Simulation summary

Task: estimate the ωB97X-D3(BJ) result for gaseous CoCl2Br (name: bromodichlorocobalt).
Answer: q_Hirshfeld(Co) 0.38 e, per-atom Cl Hirshfeld charge -0.14 e, q_Hirshfeld(Br) -0.10 e, integrated spin density on the Co atom (Hirshfeld partitioning) 2.89, Hirshfeld spin population ρ_spin of each Cl 0.36 and integrated spin density on the Br atom (Hirshfeld partitioning) 0.40

Q: What does ωB97X-D3(BJ) give for gaseous Co(O)H⁻ (quartet, anion of: hydridooxocobalt)?
A: The q_Hirshfeld(Co) is -0.11 e, the q_Hirshfeld(O) is -0.63 e, the q_Hirshfeld(H) is -0.26 e, the integrated spin density on the Co atom (Hirshfeld partitioning) is 2.50, the integrated spin density on the O atom (Hirshfeld partitioning) is 0.49 and the integrated spin density on the H atom (Hirshfeld partitioning) is 0.00.

Task: estimate the ωB97X-D3(BJ) result for gaseous CoCl2(PH3)⁺ (quintet, cation of: dichloro(phosphine)cobalt) (remark: a ground state's spin is unsure).
Answer: q_Hirshfeld(Co) 0.49 e, per-atom Cl Hirshfeld charge 0.00 e, Hirshfeld charge of the phosphine ligand 0.51 e, integrated spin density on the Co atom (Hirshfeld partitioning) 2.91, Hirshfeld spin population ρ_spin of each Cl 0.45 and Hirshfeld spin population of the coordinated phosphine 0.19

Q: What does ωB97X-D3(BJ) give for gaseous CoCl2(NCMe) (name: (acetonitrile)dichlorocobalt)?
A: The q_Hirshfeld(Co) is 0.37 e, the per-atom Cl Hirshfeld charge is -0.33 e, the Hirshfeld charge on the acetonitrile ligand is 0.27 e, the integrated spin density on the Co atom (Hirshfeld partitioning) is 2.69, the Hirshfeld spin population ρ_spin of each Cl is 0.12 and the Hirshfeld spin population on the acetonitrile ligand is 0.05.

Task: estimate the ωB97X-D3(BJ) result for gaseous CoHCl2⁺ (quartet, rearranged, cation of: dichlorohydridocobalt).
Answer: q_Hirshfeld(Co) 0.68 e, q_Hirshfeld(H) 0.21 e, Hirshfeld q_min(Cl) -0.07 e, maximum Hirshfeld partial charge among the Cl atoms 0.19 e, integrated spin density on the Co atom (Hirshfeld partitioning) 2.74 and integrated spin density on the H atom (Hirshfeld partitioning) 0.00

Task: estimate the ωB97X-D3(BJ) result for gaseous Co(SiH3)(CO)⁻ (doublet, anion of: carbonyl(silyl)cobalt).
Answer: q_Hirshfeld(Co) -0.18 e, silyl Hirshfeld charge -0.46 e, sum of Hirshfeld atomic charges over the CO ligand -0.35 e, integrated spin density on the Co atom (Hirshfeld partitioning) 1.34, silyl Hirshfeld spin population 0.00 and spin population (Hirshfeld) of coordinated CO -0.34

Task: estimate the ωB97X-D3(BJ) result for gaseous Co(OH)2 (name: dihydroxocobalt).
Answer: q_Hirshfeld(Co) 0.51 e, Hirshfeld charge on each OH ligand -0.26 e, integrated spin density on the Co atom (Hirshfeld partitioning) 2.68 and Hirshfeld spin population per hydroxo ligand 0.16

Q: What does ωB97X-D3(BJ) give for gaseous Co(SiH3)(CO)2⁻ (doublet, anion of: dicarbonyl(silyl)cobalt)?
A: The q_Hirshfeld(Co) is -0.11 e, the silyl Hirshfeld charge is -0.44 e, the Hirshfeld charge on each CO ligand is -0.22 e, the integrated spin density on the Co atom (Hirshfeld partitioning) is 1.22, the silyl Hirshfeld spin population is 0.00 and the net spin population on each carbon monoxide ligand by Hirshfeld partitioning is -0.11.